First-principles data

hybrid DFT (HSE06) predicts that Al8C2S7O (Cm) (+0.75% biaxial strain in the (010) plane) has a longest S–neighbour distance in the first coordination sphere of 2.402 Å and a (010) out-of-plane strain of -0.378 %.

DFT (r2SCAN) predicts that Ni1 P3 Rh4 Sr2 (P-4m2, #115) has a D(E) averaged from about 0.2 eV below to about 0.2 eV above EF of 0.558 states/eV per atom, a spin polarization P close to the Fermi level of 1.76 % and a maximum site-projected spin moment of 0.584 μB.